| formula | space group | system | method | remark | result | expt. |
|---|---|---|---|---|---|---|
| H2S | P42nm | - | rSCAN | doubtful | hole conductivity effective mass (directional harmonic mean) 1.296 m_e | - |
| HfSnGe2O8 | Cmm2 | - | DFT-PBEsol | - | hole conductivity effective mass (directional harmonic mean) 1.641 m_e; modulus of rigidity (Hill average) 110.5 GPa; polycrystalline Young's modulus (Hill) 282.8 GPa; Poisson's ratio (Voigt–Reuss–Hill average) 0.280; longitudinal acoustic velocity (polycrystalline average) 7.048 km s⁻¹ | - |
| Sc2Se2Te | - | sheet | DFT (LDA) | - | hole conductivity effective mass (directional harmonic mean) 0.169 m_e | - |
| Cl₆TeTl₂ | Fm-3m | uniaxial strain ∥ [001]: +2%, transverse dimensions constant | GLLB-SC | - | hole conductivity effective mass (directional harmonic mean) 2.637 m_e | - |
| GaInO₃ | Cm | - | AM05 | doubtful | hole conductivity effective mass (directional harmonic mean) 3.711 m_e | - |
| MgO₈Sc₄Zn | F-43m | +1.2% [001] uniaxial strain | GLLB-SC | doubtful | hole conductivity effective mass (directional harmonic mean) 1.283 m_e | - |
| HfO₆Pb₂Zr | I4mm | +2% (110) biaxial strain | DFT-PBEsol | doubtful | hole conductivity effective mass (directional harmonic mean) 0.563 m_e | - |
| BiNaO₆SnTi | R3 | -1% [11-20] uniaxial strain | SCAN | doubtful | hole conductivity effective mass (directional harmonic mean) 1.577 m_e | - |
| Cl₆CsKSn | F-43m | -2.4% [001] uniaxial strain | DFT-PBE | doubtful | hole conductivity effective mass (directional harmonic mean) 1.848 m_e | - |
| PtS₂Se₂Zr | - | 2D sheet, uniaxial strain of +0.75% in the sheet plane, transverse to the shortest primitive vector | GFN1-xTB (tight binding) | - | hole conductivity effective mass (directional harmonic mean) 2.683 m_e; strain energy per atom 0.189 meV/atom; uniaxial stress (tension positive) 0.220 N/m | - |
| O₂Ti-B | - | -2% [010] uniaxial strain | GFN1-xTB (tight binding) | - | hole conductivity effective mass (directional harmonic mean) 2.806 m_e; strain energy per atom 2.405 meV/atom; uniaxial stress σ (positive in tension) -3.692 GPa | unstrained O2Ti (anatase, I41/amd): hole mass 0.8 m_e |
| CdZn3S2Se2 | Cmm2 | +2.4% biaxial strain in the (100) plane | DFT-PBE | - | hole conductivity effective mass (directional harmonic mean) 0.267 m_e; strain energy per atom 8.636 meV/atom; mean in-plane normal stress in the tension-positive convention 2.540 GPa | - |
| MgZnSi2As4 | I-4 | -3.6% uniaxial strain along [110], other dimensions held | DFT-PBEsol | - | hole conductivity effective mass (directional harmonic mean) 0.221 m_e; strain energy per atom 11.48 meV/atom; uniaxial stress σ (positive in tension) -4.608 GPa | - |
| GaN₂Y | R-3m | - | revPBE | - | hole conductivity effective mass (directional harmonic mean) 0.666 m_e | - |
| SrCaO2 | P-6m2 | +1% uniaxial strain along [1-100] | DFT-PBEsol | - | hole conductivity effective mass (directional harmonic mean) 0.781 m_e; strain energy per atom 0.568 meV/atom; uniaxial stress σ (positive in tension) 1.385 GPa | - |
| Bi4PO4I | C2/m | - | DFT-PBEsol | doubtful: the gap is so narrow that the bands may be inverted | hole conductivity effective mass (directional harmonic mean) 0.381 m_e | - |